DFT results

β-tungsten silicide, -1% uniaxial strain parallel to [0001] | M06-2X | calculated minimum direct band gap 3.344 eV | median optical transition energy E_med 6.757 eV